Formula; Symmetry; System; Method; Remark; Static k value
Ti2Si3C5; P3m1; -1% uniaxial strain along [0001]; PBEsol; doubtful; 17.9